Computed values

Within MS0, VSSe (Cm) (spins alternating (010) planes) is found to have a density of states within about 0.4 eV of the Fermi level of 0.385 states/eV per atom and a largest spin moment on one atom of 0.591 μB.
Within DFT-HSE06, IrAsF6 (R-3) is found to have an electron effective mass of 0.72 electron masses.
Ta4BaO6 (P4/mmm) was studied in DFT-PBEsol, where its elastic constant C33 equals 342.3 GPa, its elastic constant C44 equals 106.3 GPa, its Poisson's ratio (Hill average) equals 0.251, its longitudinal speed of sound in a polycrystal equals 5.947 km/s, its transverse speed of sound in a polycrystal equals 3.431 km/s and its elastic Debye temperature equals 484.1 K.
Within r2SCAN+D3(BJ), ruthenium tetroxide (C2/c) (under biaxial strain of +1% in the (001) plane) is found to have a longest distance from O to its first shell of neighbours of 1.689 Å and a strain normal to the (001) plane of -0.483 %.
Within WC, Mn2Ge (P6_3/mmc) (magnetic ordering: ferromagnetic) is found to have a density of states within about 0.4 eV of the Fermi level of 0.956 states/eV per atom, a spin polarisation near the Fermi level of -11.12 % and a largest spin moment on one atom of 2.088 μB.
Mg6SSe4Te (P3m1) was studied in DFT-PBEsol, where its density equals 3.233 g/cm³, its mean distance to the nearest neighbour equals 2.559 Å, its lattice constant a equals 4.243 Å, its lattice constant c equals 20.48 Å and its mean distance from the Mg site to its 4 nearest neighbours equals 2.589 Å.
NiCu3Se2S2 (Cmm2) was studied in DFT-HSE06, where its density of states within about 0.2 eV of the Fermi level equals 0.237 states/eV per atom.
Within DFT-HSE06, B8P6SbAs (Amm2) (-2.4% [001] uniaxial strain) is found to have a volume of 12.3 Å³ per atom.
1T-manganese ditelluride (P-3m1) was studied in vdW-DF-cx, where its lowest optical phonon at the zone centre (negative if imaginary) equals 93.88 cm⁻¹.
Co6Ga5Ge (Cmmm) (spins alternating (001) planes) was studied in DFT-PBEsol, where its magnetic moment equals 0.00 μB per atom.
PbCoLa (P4/nmm) was studied in PBEsol+SOC, where its magnetic moment equals 0.28 μB per atom.
Within PET-MAD-S 1.6+D3(BJ) (machine-learned potential), InB3N4 (Imm2) is found to have a volume of 11.7 Å³ per atom.
Mo3MnGa2C2 (P3m1) was studied in BEEF-vdW, where its calculated band gap equals 0.00 eV.
Within MN15-L, Ni3IrZr2Si4 (P-4m2) (under biaxial strain of +1% in the (001) plane) is found to have a calculated band gap of 0.00 eV.
Within DFT-r2SCAN, Ag6CaGe2 (P4/mmm) (under biaxial strain of +1% in the (001) plane) is found to have a calculated band gap of 0.00 eV.
Within DFT-PBEsol, UCo2Ni2Sn (Imm2) (+3.6% biaxial strain in the (100) plane, other dimensions held) (remark: doubtful) is found to have a mean distance to the nearest neighbour of 2.572 Å, a shortest distance from Sn to its first shell of neighbours of 2.855 Å and a longest distance from Sn to its first shell of neighbours of 3.069 Å.